DFT results

When an O atom (bonded to 1 In and 2 Ga; 2.99 Å from the defect) at interstitial H (charge -1; as H on metal; nearest metals In at 1.8 Å, In at 2.8 Å, Ga at 3.0 Å, Zn at 3.2 Å and In at 3.3 Å) in low-density amorphous structure of InGaZnO4 at 5.24 grams per cubic centimetre is calculated with HSE06 on r2SCAN geometries (remark: such values missed their lab check; a learned potential made the glass; usually not the lowest form at this charge; includes a lasting rearrangement of the glass), the C_Q (e²qQ/h) of ¹⁷O is 4.82 MHz.